Simulation summary

We ran r2SCAN+U+rVV10 on rhombohedral vanadium(II) oxide [R3m] and found that its net magnetic moment is 0.00 μB per atom. We ran r2SCAN+rVV10 on monoclinic rubidium cadmium oxide (Rb$_{2}$Cd$_{2}$O$_{3}$) [P2$_{1}$/c] and found that its density is 5.52 g/cm³, its energy above competing phases is 2 meV/atom and its cohesive energy is 3.14 eV/atom. We ran r2SCAN+U on Ca7Fe2O10 [I4/mmm] and found that its formation energy is -2.79 eV per atom. When orthorhombic niobium rhenium boride (NbRe$_{2}$B) [Cmcm] is calculated with r²SCAN, the theoretical band gap is 0.00 eV.